Calculated properties

optB88-vdW//r2SCAN+rVV10 gives the reaction Ru(tmm)(CO)3 → Ru(tmm)(CO)2* + CO* (Ru(tmm)(CO)3 = tricarbonyl(trimethylenemethane)ruthenium) on pristine Ru(0001) (cell footprint 1.01 nm²) (remark: r2SCAN+rVV10 missed its lab check on barriers; an unconfirmed saddle) a ΔETS (vs. separated reactants) of -3.15 eV. r2SCAN+rVV10 gives the reaction O-H* + Ru(EtCp)(dmpd) → O-Ru(EtCp)* + Hdmpd (Ru(EtCp)(dmpd) = (2,4-dimethylpentadienyl)(ethylcyclopentadienyl)ruthenium) at a full inhibitor layer of acetic acid (bound by AcOH + OH* → C2H3O2* + H2O; 0.7 per nm²) on methylated a-SiO2 (SiOCH model) with 2.8 Si-CH3 and 1.4 OH per nm² (cell footprint 1.45 nm²) (remark: not checked against measurements; one patch of a glass that a learned potential made; the slab may have a lower form; the top may be a constrained point on the way into the layer) a ΔETS (vs. separated reactants) of 0.90 eV, a transition-state energy relative to the adsorbed state of 1.58 eV and an ETS(inhibited) − ETS(uninhibited), each at its best site of 0.47 eV. optB88-vdW//r2SCAN+rVV10 predicts that the reaction HfCl4 → HfCl3* + Cl* at a full inhibitor layer of tris(dimethylamino)(methyl)silane (bound by SiMe(NMe2)3 → SiC5H15N2* + C2H6N*; 1.3 per nm²) on pristine W(110) (cell footprint 1.48 nm²) (remark: not checked against measurements; a higher saddle may lie on the way; from a constrained structure, not a true saddle; the inhibitors move aside, over an unknown barrier; the top may be a constrained point on the way into the layer) has a ΔETS (vs. separated reactants) of 0.28 eV, a transition-state energy relative to the adsorbed state of 0.86 eV and an ETS(inhibited) − ETS(uninhibited), each at its best site of 2.72 eV. rev-vdW-DF2//r2SCAN+rVV10 gives the reaction N-H* + Ru(tmm)(CO)3 → N-Ru(CO)3(tmm·H)* (Ru(tmm)(CO)3 = tricarbonyl(trimethylenemethane)ruthenium) at a full inhibitor layer of butylamine (bound by BuNH2 → C4H11N*; 1.7 per nm²) on a-Si3N4 slab terminated by NH2 (4.3 nm⁻²) and NH (4.3 nm⁻²) (cell footprint 1.16 nm²) (remark: not checked against measurements; a higher saddle may lie on the way; an unconfirmed saddle; its edge-sharing tetrahedra may be unusually reactive; one patch of a glass that a learned potential made; the slab has a lower form) a ΔETS (vs. separated reactants) of 0.61 eV, a transition-state energy relative to the adsorbed state of 1.29 eV and an ETS(inhibited) − ETS(uninhibited), each at its best site of 0.23 eV. r2SCAN+rVV10 gives the reaction [C5H7O2]* + Hf(MeCp)2Me(OMe) → Me* + [C5H7O2]Hf(MeCp)2(OMe)* (Hf(MeCp)2Me(OMe) = methoxo(methyl)bis(methylcyclopentadienyl)hafnium) at a full inhibitor layer of acetylacetone (enol) (bound by Hacac + OH* → C5H7O2* + H2O; 3.3 per nm²), less one molecule per cell, on amorphous HfO2 with 6.7 OH per nm² (1.19 nm² cell) (remark: not checked against measurements; one patch of a glass that a learned potential made) a ΔETS (vs. separated reactants) of 1.54 eV and a transition-state energy relative to the adsorbed state of 2.40 eV. HSE06-D3(BJ)//r2SCAN+rVV10 gives the reaction O-[C3H9Si]* + MoCp2H2 → O-MoH(C5H5)2* + [C3H9Si]H (MoCp2H2 = bis(cyclopentadienyl)dihydridomolybdenum) at a full inhibitor layer of (dimethylamino)trimethylsilane (bound by SiMe3(NMe2) + H* → SiC3H9* + C2H7N; 2.7 per nm²), less one molecule per cell, on amorphous Al2O3 with 7.2 OH per nm² (1.11 nm² cell) (remark: not checked against measurements; from a constrained structure, not a true saddle; one patch of a glass that a learned potential made; the slab has a lower form) a ΔETS (vs. separated reactants) of 2.59 eV and a transition-state energy relative to the adsorbed state of 3.61 eV.